r²SCAN-L predicts that Na substituting for Al in Pt3Al in Pm-3m (1 in 8) (remark: doubtful: it includes the strain energy of another functional's geometry) has a substitutional energy of 1.95 eV.
PET-OMat-S (machine-learned potential) predicts that Au substituting for Pt (4-fold site) in La2CoPt3Ge4 in C222 (1 in 9) has a substitutional energy of 0.92 eV.
PET-OMat-S (machine-learned potential) predicts that zinc-site cadmium in tetragonal Mg2 O3 Zn1 in P4₂/mmc, No. 131 (1/8 substitution) has a substitutional energy of 1.05 eV.
hybrid DFT (HSE06) predicts that indium-site zinc in chalcopyrite InGaSb₂ (1/8 substitution) (remark: doubtful: it includes the strain energy of another functional's geometry) has a substitutional energy of 0.61 eV.
hybrid DFT (HSE06) predicts that Ti substituting for Ge in Bi2Ge3O9 in P63/m (1 in 6) (remark: doubtful: it includes the strain energy of another functional's geometry) has a substitutional energy of -4.20 eV.
DFT (PBEsol) gives germanium-site silicon (site 2 of 2) in monoclinic Ge3 Hf1 O8 in C2/m, No. 12 (1/9 substitution) a substitutional energy of -2.86 eV.
DFT (r2SCAN) predicts that selenium-site arsenic in tetragonal Cu2 Li1 Se4 Ta1 in P-42m, No. 111 (1/16 substitution) has a substitutional energy of 2.02 eV.
PET-OMat-S (machine-learned potential) gives vanadium-site tungsten in tetragonal Ru1 Ta6 V1 in I4/mmm, No. 139 (1/4 substitution) a substitutional energy of -0.14 eV.
hybrid DFT (HSE06) predicts that rhodium-site iridium (next to 8 Rh and 4 V) in tetragonal Ga1 Rh6 V1 in P4/mmm, No. 123 (1/24 substitution) (remark: doubtful: it includes the strain energy of another functional's geometry) has a substitutional energy of -0.09 eV.
DFT (PBEsol) predicts that titanium-site sodium in α-TiAu (1/16 substitution) has a substitutional energy of 2.64 eV.
r²SCAN+SOC predicts that scandium-site tantalum (14-fold site) in rhombohedral Pd2 Pt1 Sc4 Zn1 in R-3m, No. 166 (1/16 substitution) (remark: doubtful: it includes the strain energy of another functional's geometry) has a substitutional energy of 1.97 eV.
DFT (r2SCAN) gives sulfur-site bismuth (next to 1 Co and 3 Cr) in cubic Co1 Cr4 Ga1 S8 in F-43m, No. 216 (1/32 substitution) a substitutional energy of 2.61 eV.